DFT results

## 2H-WS2 in P63/mmc, Mo–vacancy defect pair (Mo_W–V_W)
HSE06 results
remark: Mo_W–v_W(-3) may not be converged; v_W(-3) may not be converged
pair binding energy for Mo_W^× + V_W′′′ -> (Mo_W-V_W)′′′ (energy cost of separating the pair): 0.03 eV

## Al2FeMn(110) in Pmmm, terminated by Al2FeMn over Al2FeMn
r2SCAN results
directionally averaged tensile surface stress: 1.0 N/m

## AlN, Hf_i diffusion, wurtzite, charge state +4
RPA+ on HSE06's orbitals results
remark: In r2SCAN a form with the displaced host atom further from the guest, or the host further rearranged, lies up to 0.6 eV below the lowest compact form; this method missed its lab check
migration barrier in the (0 0 1) plane: 1.78 eV

## Bi2AsS2 in C2/m, Br on S's site, site 4i at 0.47 0 0.76
r²SCAN+rVV10 with HSE06 band edges results
trap level Et − Ev (1+/0): 0.67 eV
trap depth Ec − Et (1+/0): 0.00 eV

## melilite-type ZnBa2Ge2O7(110), terminated by GeO over 2 O, from the bulk band edges
r2SCAN results
ionisation energy: 6.8 eV

## La10S19(101) in P42/n, terminated by S (out of LaS) over a half-occupied layer of S, La (out of LaS) and LaS, from the bulk band edges
r2SCAN results
ionisation energy: 4.9 eV

## SnAg2TeS2(100) in Cmc21, terminated by Ag over S, from the bulk band edges
r²SCAN+rVV10 results
electron affinity χ: 4.8 eV

## triclinic Rb2Li2SiO4 in #2, lithium on the rubidium site, 2i position, fractional coordinates 0.29, 0.73, 0.02
r²SCAN with HSE06 band edges results
number of unpaired electrons per defect of charge +1: 1
number of unpaired electrons per defect of charge 0: 0.00
number of unpaired electrons per defect of charge -1: 1